Calculations on a Ga atom (with a share of the trapped electrons; neighbours O at 1.88, 1.91 and 1.93 Å; nearest metal Ga at 2.67 Å; 1.6 Å from the defect) at an O vacancy (charge 0; the missing O was bonded to 2 Ga and 1 Zn; nearest metals Ga at 1.6 Å, Ga at 1.7 Å, Zn at 2.6 Å, Ga at 3.3 Å and Zn at 3.5 Å) in low-density amorphous InGaZnO4 (5.24 g/cm³) with LAK on r2SCAN geometries (remark: such values missed their lab check; a learned potential made the glass) yield a quadrupole coupling C_Q of ⁷¹Ga of -12.9 MHz and a field-gradient asymmetry η of 0.02.